DFT results

rhombohedral BN, 2D slab, 3 layers thick by DFT-LDA (remark: doubtful) -> valence band maximum below the vacuum level 6.14 eV
zinc blende BP(110) slab, slab thickness = 8.0 Å by GGA-PBEsol -> valence band maximum below the vacuum level 5.69 eV
cadmium zinc telluride (CdZnTe2) (#160), (11-20)-oriented surface, slab thickness = 6.6 Å by PBE0@PBE -> valence band maximum below the vacuum level 6.06 eV
magnesium telluride (MgTe) (#216), (110)-oriented surface, slab thickness = 6.9 Å by GGA-PBE -> valence band maximum below the vacuum level 5.68 eV
In2PSb, (11-20) film, about 9 Å thick ({110} on the underlying cubic axes), with As for the outermost Sb by revPBE+D3(BJ) -> valence band maximum below the vacuum level 4.90 eV
InAlO3 (R3m), (11-20) surface, 8.2 Å film by r²SCAN -> valence band maximum below the vacuum level 6.72 eV
rock salt BaTe(110) slab (#225), slab thickness = 7.4 Å by HSE -> valence band maximum below the vacuum level 4.03 eV [measured: BaTe (cubic, Fm-3m): ionisation energy = 4.8 eV (298 K, photoelectric threshold)]
α-GeTe (R3m), (11-20) surface, 8.3 Å film by SCAN -> valence band maximum below the vacuum level 4.71 eV